a-HfO₂-coated a-InGaZnO₄, O atom (bonded to 1 Ga at 1.80 Å, 1 Hf at 1.98 Å and 1 In at 2.23 Å; 2.2 Å from the defect's centre; 0.8 Å into the amorphous InGaZnO4 from the interface) at an O vacancy (charge +2; 0.9 Å into the amorphous InGaZnO4 from the interface) in a stack
functional: r2SCAN ΔSCF on HSE06 geometries
remark: atoms' shifts narrowly missed their lab check; one small model of the interface; includes a wider rearrangement of the stack
core-level O 1s binding-energy shift (relative to the same atom without the defect): 0.34 eV

zincite (zinc oxide), substitutional P on the O site (PO)
functional: DD-RSH-CAM
remark: an unsure finite-size correction; the host's gap may be too wide; this method missed its lab check
transition level above valence band (+7/+5): 0.83 eV
transition level below conduction band (+7/+5): 3.12 eV